Calculated properties

## C18H4F4N4Se4 (P-1), on the lattice of C18H4F4N4S4
HSE06+D3 results
mean distance to the closest neighbouring atom: 1.333 Å
mean bond length between the Se site and its 2 nearest neighbours: 1.883 Å

## GeSb$_2$Te$_4$, 2D form, +2% uniaxial strain along the shortest lattice vector, other dimensions fixed
DFT (PBEsol) results
mean distance to the closest neighbouring atom: 2.945 Å
thickness between the outermost atoms: 10.81 Å
shortest center-to-vertex distance in the Ge coordination polyhedron: 2.792 Å
longest center-to-vertex distance in the Ge coordination polyhedron: 2.813 Å